First-principles data

CrCoCl₆ (R3̄, No. 148); PBEsol; density of states within about 0.2 eV of the Fermi energy 0.739 states/eV per atom; spin polarization P close to the Fermi level -96.93 %; maximum atom-resolved spin moment 2.455 Bohr magnetons
NiIr₈ (I4/mmm, No. 139), -0.75% uniaxial strain along [100]; HSE06; density of states within about 0.2 eV of the Fermi energy 0.843 states/eV per atom; E(ε) − E(0) 1.389 meV/atom; uniaxial stress (tension positive) -4.410 GPa
NbHf₂Se₂Te₄ (P3m1, No. 156), +3% biaxial strain in the (0001) plane; HSE06+D3(BJ); density of states within about 0.2 eV of the Fermi energy 0.240 states/eV per atom
GaW₂C (P6₃/mmc, No. 194); PBEsol; density of states within about 0.2 eV of the Fermi energy 0.527 states/eV per atom; GH 101.2 GPa; aggregate Young's modulus Y (VRH) 263.5 GPa; elastic constant C11 323.9 GPa; elastic constant C12 114.3 GPa; elastic constant C13 206.6 GPa